First-principles data

crystal, system, functional, remark, result
HCOOH* → HCOO* + H* on EtCp-precovered Ir(211) (1.6 EtCp/nm²), 1.82 nm² cell, r²SCAN+rVV10//rev-vdW-DF2, not checked against measurements, reaction energy (each species adsorbed separately) -1.38 eV
decomposition of surface-bound CH2CCH to surface-bound CHCCH and hydrogen adatom on Rh(100), -, rev-vdW-DF2, not checked against measurements, reaction energy (each species adsorbed separately) 0.21 eV
(2×1)-reconstructed Ge(100) surface with each dimer atom capped by a single F, "etch step (*Ge)GeF3 + H2O(g) → *GeH + GeF3(OH)(g) (H2O breaking the last Ge-Ge back bond; once the site has reacted with 2 F2), 1.28 nm² cell", r²SCAN+rVV10, not checked against measurements; may include the relief of strain in an etched pit; other bonds change too, "reaction energy (from the separated reactants to the separated products) 0.61 eV; reaction energy (from the separated reactants to the adsorbed products, before desorption) -0.14 eV; desorption energy of the gaseous product 0.75 eV"
CH3CH2I* → C2H5* + I* step on the (0001) facet of Ru precovered with 1.3 DMBD per nm², "1.59 nm² cell, dmbd: 2,3-dimethylbutadiene", r²SCAN+rVV10//rev-vdW-DF2, not checked against measurements, reaction energy (each species adsorbed separately) -1.70 eV
the reaction Al(C2H5)2* + RuCl2(CO)3* → Al(C2H5)2Cl* + RuCl(CO)3* on Al/Ru-terminated RuAl(110), -, RPBE//rev-vdW-DF2, this method puts whole depositions too far uphill, reaction energy (each species adsorbed separately) -0.45 eV